DFT results

r2SCAN ΔSCF on r2SCAN+rVV10 geometries gives a surface Mo atom (bonded to 10 Mo, and to S of the adsorbate; 0.1 Å above the adsorbate-free surface's top heavy atom) beside reacted MeSO3H (split into CH3OS (on Mo), O (on Mo) and OH (on Mo)) on bare Mo(110) surface (coverage 0.89 × 10¹⁴ cm⁻²) (remark: its lab check passed, but had no case like this; other products may be lower) a Mo 3d5/2 core-level binding energy relative to E_F (calibrated against one experimental peak) of 227.68 eV, a Mo 3d5/2 chemical shift referenced to the substrate's own Mo 3d5/2 line of -0.22 eV, a Mo 3d5/2 CLS in the initial-state approximation, relative to the substrate peak of -0.13 eV and a final-state contribution to the Mo 3d5/2 core-level shift relative to the substrate peak of -0.09 eV.